[ωB97X-D3(BJ)] the gas-phase protolysis Sn(CH3)4 + PH3 → Sn(CH3)3(PH2) + CH4: Sn-C distance (reacting bond in the first reactant) = 2.14 Å, Sn-C Mayer bond order (reacting bond in the first reactant) = 1.02, Hirshfeld charge on the Sn in the first reactant = 0.52 e, H-P distance (reacting bond in the second reactant) = 1.42 Å, H-P Mayer bond order (reacting bond in the second reactant) = 0.98
[ωB97X-D3(BJ)] the transition state of the gas-phase ligand exchange AlH(CH3)2 + SnCl4 → AlH(CH3)Cl + Sn(CH3)Cl3, singlet path: Sn-C distance (forming bond) = 2.85 Å, Sn-C Mayer bond order (forming bond) = 0.26
[ωB97X-D3(BJ)] homogeneous gas-phase protolytic reaction between SnH(CH3)3 and H2 producing SnH2(CH3)2 and CH4: Sn-C distance (reacting bond in the first reactant) = 2.13 Å, Sn-C Mayer bond order (reacting bond in the first reactant) = 1.03, Hirshfeld charge on the Sn in the first reactant = 0.47 e, H-H distance (reacting bond in the second reactant) = 0.76 Å, H-H Mayer bond order (reacting bond in the second reactant) = 1.00
[ωB97X-D3(BJ)] homogeneous gas-phase protolytic reaction between SnH2(CH3)2 and H2 producing SnH3(CH3) and CH4: Sn-C distance (reacting bond in the first reactant) = 2.13 Å, Sn-C Mayer bond order (reacting bond in the first reactant) = 1.03, Hirshfeld charge on the Sn in the first reactant = 0.43 e, H-H distance (reacting bond in the second reactant) = 0.76 Å, H-H Mayer bond order (reacting bond in the second reactant) = 1.00